Computed values

Ga₅O₈H (P6₃mc, No. 186), absolute temperature 300 K; DFT (r2SCAN); lattice thermal conductivity: 6.7 W/(m K); isotopically pure lattice thermal conductivity: 6.7 W/(m K); lattice thermal conductivity in 100 nm grains: 4.5 W/(m K); lattice thermal diffusivity: 2.2 mm²/s; isochoric heat capacity: 3.08 MJ/(m³ K); heat capacity weighted anharmonic linewidth percent of frequency: 3.0
Pd₂BaSi₂ (Cmcm, No. 63); DFT (r2SCAN); resistivity at 300 K (a): 32 μΩ cm; resistivity at 300 K (b): 28 μΩ cm; resistivity at 300 K (c): 31 μΩ cm
Al₈SbAs₇ (F4̄3m, No. 216), hole transport; HSE06 + spin-orbit coupling; highest power factor over relaxation time (300 K): 6.3 ×10¹⁰ W/(m K² s); highest power factor over relaxation time (600 K): 22 ×10¹⁰ W/(m K² s); highest power factor over relaxation time (900 K): 39 ×10¹⁰ W/(m K² s)
Mo₂BiAgO₈ (I4̄m2, No. 119), hole transport; r2SCAN + spin-orbit coupling; Seebeck coefficient at 300 K (doping 1e+18 per cm³): 683 μV/K; Seebeck coefficient at 300 K (doping 1e+19 per cm³): 485 μV/K; Seebeck coefficient at 300 K (doping 1e+20 per cm³): 289 μV/K; Seebeck coefficient at 300 K (doping 1e+21 per cm³): 108 μV/K